Within ωB97M-V with measured sublimation enthalpies, the reaction Mo(CH2CHCH2)4(g) + 8 O3(g) → Mo(s) + 12 CO2(g) + 10 H2(g) (remark: this method missed its lab check) is found to have a reaction enthalpy at 298 K of -66.47 eV.
Within r2SCAN + transition-state theory with r2SCAN vibrations, ruthenium aluminide (space group Pm-3m, #221) (0.2 at.% excess Ru) (remark: this method missed its lab check on diffusion in compounds; uses lower magnetic states in which it wasn't relaxed; a lower path may exist) is found to have a Arrhenius activation energy at 300 °C of the net-transport (not tracer) diffusivity of Al of 4.71 eV, a log10 of the net-transport (not tracer) diffusivity of Al in cm²/s at 100 °C of -64.9, a log10 of the net-transport (not tracer) diffusivity of Al in cm²/s at 300 °C of -43.0, a log10 of the net-transport (not tracer) diffusivity of Al in cm²/s at 400 °C of -36.8, a prefactor of the net-transport (not tracer) diffusivity of Al of 0.02 cm²/s and an activation volume of the net-transport (not tracer) diffusivity of Al of 0.82 atomic volumes.
the ionizing electron–Zr(NH2)4 collision producing Zr(NH2)3 + NH2⁺ + 2e in the gas phase was studied in r2SCAN-D4//ωB97X-D3(BJ) (remark: not checked against measurements), where its thermochemical threshold energy at 0 K equals 15.10 eV.
Pca2_1 Hf0.5Zr0.5O2:(La,Ce) with 6.25% La and 3.12% Ce on the cation sublattice and 1.56% charge-compensating V_O on the O sublattice (stress-free, one quasi-random Zr15Hf14La2CeO63 cell) was studied in hybrid DFT (HSE06) (remark: not checked against measurements), where its Hill bulk modulus equals 197 GPa and its Hill shear modulus equals 97 GPa.
Within r2SCAN+rVV10//rev-vdW-DF2, SiF(CH3)3* on Ru(0001) (remark: the same calculation in rev-vdW-DF2 missed its lab check) is found to have an adsorption energy (negative if bound) of -0.66 eV and a formation energy (against CH4(g), SiH4(g), HF(g) and H2(g)) of -1.40 eV.
Within DFT (r2SCAN), an O atom (bonded to 1 In and 2 Ga; 3.26 Å from the defect) at an O vacancy holding two H (charge +2; as one H on metal and a hydroxyl; the missing O was bonded to 2 In, 1 Ga and 1 Zn; nearest metals Zn at 1.9 Å, In at 2.2 Å, Ga at 2.4 Å, In at 2.6 Å and Zn at 3.2 Å) in non-crystalline In–Ga–Zn oxide with [In]:[Ga]:[Zn] = 2:1:2 (remark: not checked against measurements; a learned potential made the glass; without the cell's charged background, about 0.2 eV higher per unit of positive charge; with the core hole its sign may differ) is found to have an initial-state O 1s binding-energy shift (relative to its element's mean in the defect-free film) of 0.24 eV and an initial-state O 1s binding-energy shift (relative to the same atom without the defect) of 0.09 eV.
Within HSE06 on r2SCAN geometries, an O atom (bonded to 1 In, 1 Ga and 1 Zn; 2.74 Å from the defect) at an O vacancy (charge 0; the missing O was bonded to 1 In, 1 Ga and 2 Zn; nearest metals Ga at 1.6 Å, Zn at 1.9 Å, Zn at 2.5 Å, In at 2.5 Å and Ga at 3.5 Å) in a-InGaZnO4 cooled at a rate of 3 × 10¹² K/s (remark: such values missed their lab check; a learned potential made the glass) is found to have a quadrupole coupling C_Q of ¹⁷O of 6.18 MHz.
An In atom (neighbours O at 2.16, 2.16, 2.20, 2.22, 2.23 and 2.31 Å; nearest metal Zn at 3.05 Å; 5.56 Å from the defect) at an O vacancy (charge +1; the missing O was bonded to 4 Zn; nearest metals Zn at 2.0 Å, Zn at 2.1 Å, Zn at 2.2 Å, Zn at 3.2 Å and Zn at 3.3 Å) in non-crystalline In–Ga–Zn oxide with [In]:[Ga]:[Zn] = 1:1:4 was studied in HSE06 on r2SCAN geometries (remark: not checked against measurements; a learned potential made the glass; this method's Ga and In couplings were 30 to 70% too small in two measured radicals; the isotropic part lacks core polarization; this form is never the stable one in HSE06), where its isotropic ¹¹⁵In hyperfine coupling equals 75.5 MHz, its principal ¹¹⁵In hyperfine value (smallest in size) equals 73.5 MHz, its principal ¹¹⁵In hyperfine value (middle in size) equals 73.7 MHz and its principal ¹¹⁵In hyperfine value (largest in size) equals 79.2 MHz.
gaseous Mo(allyl)2 (name: bis(allyl)molybdenum) was studied in r2SCAN-D4//ωB97X-D3(BJ) (remark: a ground state's spin is unsure), where its electronic energy of the quintet relative to the triplet equals 0.28 eV and its electronic energy of the singlet relative to the triplet equals 0.35 eV.
one W atom on unsupported monolayer h-BN with a four-atom pore (one N and its three neighbours missing) was studied in rev-vdW-DF2 on r2SCAN+rVV10 geometries (remark: the same calculation in r2SCAN+rVV10 missed its lab check), where its binding energy (at its deepest site, against the free atom, positive if bound) equals 11.46 eV, its energy relative to the free atom (at the transition state for passing through) equals -11.53 eV, its energy relative to an adatom on the pristine sheet (at its deepest site) equals -11.11 eV and its energy relative to an adatom on the pristine sheet (at the transition state for passing through) equals -11.18 eV.
the gas-phase dissociation BCl2I → BClI + Cl was studied in CCSD(T)//ωB97X-D3(BJ) (remark: not checked against measurements), where its bond dissociation energy at 0 K equals 4.95 eV.
Within RPA+rSE@PBEsol//r2SCAN+rVV10, AlCl3 on OH/H-terminated Si(100)-(2×1), one of each per dimer, with the OH groups all on one side of the dimer row (coverage 0.85 per nm², intact) (remark: not checked against measurements; counts from the monomer, though the vapour can be largely dimers) is found to have an adsorption energy (negative if bound) of -1.98 eV.